Calculated properties

We ran r2SCAN on HfTi3N4 (space group Pm-3m) and found that its V/N is 10.1 Å^3/atom.